The reaction C8H17S* + H2O → OctSH + OH* at a full inhibitor layer of 1-octanethiol (bound by OctSH + OH* → C8H17S* + H2O; 4.2 per nm²) on a-HfO2 with a surface OH coverage of 6.7 per nm² (1.19 nm² cell, gas at 10 Pa) was studied in transition-state theory on r2SCAN+rVV10 (remark: this method missed its lab check on layers' densities and losses; one patch of a glass that a learned potential made), where its log10 k in s⁻¹ for the product desorption step at 250 °C equals 4.9 and its log10 of the reactive sticking probability at 250 °C equals -1.1.

The reaction O-H* + Ru(EtCp)2 → O-Ru(EtCp)* + EtCpH (Ru(EtCp)2 = bis(ethylcyclopentadienyl)ruthenium) at a full inhibitor layer of 1,3-diisopropylimidazol-2-ylidene (bound by IiPr + H* → C9H17N2*; 0.7 per nm²) on amorphous SiO2 with 4.1 OH per nm² (1.45 nm² cell, gas at 10 Pa) was studied in transition-state theory on r2SCAN+rVV10 (remark: not checked against measurements; one patch of a glass that a learned potential made; the slab has a lower form; with estimated vibrations), where its log10 k in s⁻¹ for the product desorption step at 250 °C equals 1.1.